First-principles data

1. zinc-blende AlAs (F-43m), interstitial H next to interstitial H, charge 0, nearly D2d symmetry, local vibrational mode: the 2nd highest of 3, mainly a rattling of the whole H2 molecule, 2-fold degenerate: DFT-r2SCAN mode kinetic energy fraction on the second of the defect's two H atoms 0.49, fractional contribution of one of the defect's two hydrogen atoms to the kinetic energy of the mode 0.49